Computed values

formula  system  functional  remark  ¹¹⁵In hyperfine A-tensor eigenvalue with the smallest absolute value [MHz]  ¹¹⁵In A-tensor principal component (middle in magnitude) [MHz]  largest-magnitude principal value of the ¹¹⁵In hyperfine tensor [MHz]
c-indium oxide  Mg-Ge pair (Mg_In–Ge_In), charge +1, spin 1/2, on the In site with 6 O at a mean 2.18 Å and the In site with 6 O at a mean 2.19 Å, about C1 symmetry, nucleus: In with 6 O at 2.14 to 2.27 Å, 4.59 Å from the atom with the most spin  HSE06  a lower, rearranged state exists; the isotropic part lacks core polarization  -56.3  -67.0  -67.6